Computed values

## FeKS3 [R-3m]
r2SCAN results
formation enthalpy: -0.5 eV atom⁻¹